Simulation summary

GW (G₀W₀@PBE) predicts that ordered Sn0.125Ge0.125Si0.75 (P-42m, #111) (2 GPa) has a calculated band gap of 0.5 eV.
r²SCAN gives Pb3HfZrTiO9 (P3m1) (-1% biaxial strain in the (0001) plane) a calculated smallest direct gap of 3.321 eV.